Simulation summary

Ag2SrBaTe2F2 [P4mm, #99], lead atom occupying a strontium lattice site, site fraction 1/4
functional: GGA-PBEsol
substitution energy: 3.8 eV

CuPS [Pnma, #62], carbon atom occupying a phosphorus lattice site, site fraction 1/8
functional: MS1
remark: doubtful: it includes the strain energy of another functional's geometry
substitution energy: 2.4 eV

AgYSrSe3 [Cmcm, #63], sulfur atom occupying a selenium lattice site (5-fold site), site fraction 1/18
functional: HSE
substitution energy: -0.1 eV

V2TiTa3C6 [P3m1, #156], silicon atom occupying a carbon lattice site (site 2 of 6), site fraction 1/24
functional: r²SCAN
remark: doubtful: the cells may differ in a second way, such as a distortion that only some of them made, so their differences needn't come from the stated change
substitution energy: 4.0 eV

Zn2CdBe3Te6 [P3m1, #156], chlorine atom occupying a tellurium lattice site (site 2 of 6), site fraction 1/24
functional: r²SCAN
substitution energy: 0.8 eV

TlSbP2S6 [P21], Br substituting for S (site 4 of 6), 1 in 24
functional: r²SCAN
substitution energy: 1.0 eV

In3Ni2 [P-3m1, #164], rhenium atom occupying a nickel lattice site, site fraction 1/12
functional: AM05
remark: doubtful: it includes the strain energy of another functional's geometry
substitution energy: 2.3 eV

CuTi5Sb2 [C2/c, #15], iron atom occupying a copper lattice site, site fraction 1/4
functional: HSE
substitution energy: 1.2 eV